Simulation summary

[DFT-LDA] CrF3 in R-3c, no. 167, neutral fluorine-site vacancy, 32-atom simulation cell: total spin moment m_s of the cell = 25 μ_B, largest on-site spin moment = 3.445 μ_B
[GGA-PBE] TaCu in P-6m2: mean atomic volume = 15.7 Å³ per atom
[PET-OMat-S (machine-learned potential)] Ta2Nb3CN4 in I4/mmm: bulk modulus B_0 = 292 GPa
[GGA-PBE] Ni5Au7AgIn3 in Amm2, no. 38, arsenic substitutional on indium (next to 10 Au and 2 Ni), 1 out of 6 (remark: doubtful: it includes the strain energy of another functional's geometry): substitution energy E_sub = 1.03 eV
[r²SCAN] In2Al3P4As in R3m, Ge substituting for In (next to 4 P), 1 in 8: substitution energy E_sub = 1.50 eV
[GGA-PBEsol] Co3Ni2Si10 in C2/m, no. 12 (remark: doubtful: it includes the strain energy of another functional's geometry): ΔH_f = -0.56 eV/atom
[MACE-MPA-0 (machine-learned potential)] BaSrHfTiO6 in Cm, no. 8: highest Γ-point phonon frequency of the simulation cell = 779.6 cm^-1, BaSrTi2O6–BaSrHf2O6 mixing energy (Imm2 endmembers as reference) = 9.984 meV atom⁻¹
[DFT-LDA] Hf3Zr3C2N2 in P1, no. 1: unit-cell edge length a = 3.233 Å, lattice parameter b = 5.619 Å, length of lattice vector c = 7.992 Å
[vdW-DF-C09] LiCdO2 in R-3m, (11-20) surface, 4.8 Å film: workfunction = 5.28 eV
[LAK] Ta3Hf2C5 in I4/mmm, no. 139, oxygen substitutional on carbon (next to 6 Ta), with 20% oxygen: average DOS within approximately ±0.4 eV of the Fermi level = 0.380 states/eV per atom
[PBE+D3(BJ)] Al2NP (11-20) in R3m, no. 160, 5.2 Å thin film: theoretical band-gap energy = 0.77 eV
[DFT-LDA] CuC2N2S2, 2D sheet: unit-cell edge length a = 3.686 Å, lattice parameter b = 5.427 Å, thickness between the outermost atoms = 3.235 Å